Formula  Space group  System  Method  Remark  Result
tetragonal ScAgCr2O8  #119  -  M06-2X  -  calculated widest gap near the Fermi level 4.711 eV; calculated gap between filled and empty levels 4.711 eV
orthorhombic HfV4W4  #44  -  PET-MAD-S 1.6 (machine-learned potential)  -  transverse speed of sound in a polycrystal 2.272 km/s; elastic Debye temperature 304.8 K
monoclinic CaSeO3  #14  point defect P_O (site 2 of 3), substituted fraction x = 1/24  DFT-r2SCAN  -  substitution energy 5.57 eV
orthorhombic ordered ZnS0.6Se0.4  #44  -  sX-LDA  -  calculated band gap 2.64 eV
rhombohedral MgIrZn2O6  #146  point defect Li_i^0, 40 atoms/cell  DFT-r2SCAN  -  largest shift of a host atom 0.624 Å
trigonal MgCd2Te3  #156  point defect V_Mg^0 (site 1 of 2), 36-atom simulation cell, with respect to the elemental phases  DFT-r2SCAN  -  formation energy 4.25 eV
trigonal FeC6Sn2N6  #147  isolated sheet, number of layers: 1  HSE06+D3  -  cleavage energy 0.19 J/m2
Y3GaN  Pm-3m  neutral Ga vacancy, 40-atom cell, from the pure elements  PET-OMat-S (machine-learned potential)  -  formation energy 3.24 eV
Ba8Sb5Te  I-4  neutral N interstitial, 28-atom cell  DFT-PBEsol  -  density of states within about 0.4 eV of the Fermi level 0.637 states/eV per atom
orthorhombic Ca4AgCuN2  #38  (010) face, thickness t = 3.5 Å  DFT-HSE06  -  calculated smallest direct gap 0.619 eV
NiSnBi  -  (11-20)-cut slab, around 8 Å in thickness, indices relative to the ordered structure's axes, outermost Sn exchanged for Pb  optPBE-vdW  doubtful  density of states within about 0.2 eV of the Fermi level 0.555 states/eV per atom
trigonal Ca3ZnAl3Ge2  #157  point defect Cu_Ge, substituted fraction x = 1/6  r2SCAN+SOC  -  density of states within about 0.4 eV of the Fermi level 0.309 states/eV per atom
RuRhAl12  Amm2  -  BEEF-vdW  -  density of states within about 0.4 eV of the Fermi level 0.322 states/eV per atom
tetragonal ordered Mg1.5Zn0.5Au  #123  point defect V_Mg^0 (next to 4 Au, 6 Mg and 4 Zn), 24-atom simulation cell, with respect to the elemental phases  DFT-HSE06  doubtful: it includes the strain energy of another functional's geometry  formation energy 1.05 eV
alpha-SrSiO3  C2/c  H substituting for O (site 4 of 5), 1 in 18  r2SCAN+D3(BJ)-ATM  -  calculated widest gap near the Fermi level 5.327 eV; calculated gap between filled and empty levels 0.000 eV
cubic V6RhGa  #200  -  optB88-vdW  -  density of states within about 0.4 eV of the Fermi level 1.154 states/eV per atom
cubic Rb2LiAlH6  #225  (110) face, thickness t = 8.4 Å  DFT-r2SCAN  -  calculated smallest direct gap 2.559 eV
orthorhombic In2SnMoO8  #65  -  DFT-PBEsol  -  transverse speed of sound in a polycrystal 3.321 km/s; elastic Debye temperature 479.0 K
Ca2Cu3NiAs4  P-4m2  neutral Cu-on-Ca antisite, 30-atom cell  DFT-r2SCAN  -  mean outward shift of the defect site's first shell of neighbours -0.001 Å; largest shift of a host atom 0.096 Å
MoO2  -  (111)-cut slab, around 8 angstroms thick, outermost oxygen swapped out for sulfur  DFT-r2SCAN  doubtful: the cell isn't fully relaxed  electron affinity 5.14 eV
rhombohedral Ga4BAs3Sb2  #160  point defect B_Ga^0 (site 1 of 4), 40-atom simulation cell, with respect to the elemental phases  r2SCAN+D3(BJ)  doubtful: it includes the strain energy of another functional's geometry  formation energy 2.04 eV
tetragonal TiNb  #129  (001) face, thickness t = 12.9 Å  DFT-PBEsol  -  work function 3.43 eV
tetragonal Y4Ag3Zn  #123  (110) face, thickness t = 5.0 Å  r2SCAN+D3(BJ)  doubtful  density of states within about 0.2 eV of the Fermi level 1.011 states/eV per atom
CsCl-type TiRu  -  point defect Nb_Ru, 12.5% Nb doping  DFT-r2SCAN  -  lattice constant a 3.087 Å; mean distance from the doped site to its 8 nearest neighbours 2.694 Å; change in volume per atom 1.988 %